{"formula": "Cu2GeSTe2", "sg": "Cm", "xc": "PET-OMAD-S (machine-learned potential)", "volume [Å^3/atom]": 23}
{"formula": "orthorhombic MgCd2SSe2", "sg": "Immm", "xc": "GGA-PBEsol", "volume [Å^3/atom]": 21}
{"formula": "Ir6Zn3AlGa2", "sg": "Cmmm", "xc": "HSE06", "volume [Å^3/atom]": 14}
{"formula": "Pt2Te2Se3S5", "sg": "P1", "xc": "r2SCAN+rVV10", "volume [Å^3/atom]": 23}
{"formula": "monoclinic VCr5Mo", "sg": "P2_1/m", "xc": "BEEF-vdW", "volume [Å^3/atom]": 12}
{"formula": "Pt9Ag5Au", "sg": "Cm", "xc": "PET-OMAD-S (machine-learned potential)", "volume [Å^3/atom]": 16}
{"formula": "SrAu5Ga", "sg": "I-4m2", "xc": "r²SCAN", "volume [Å^3/atom]": 20}
{"formula": "rhombohedral KInBr3", "sg": "R3", "xc": "HSE06", "volume [Å^3/atom]": 38}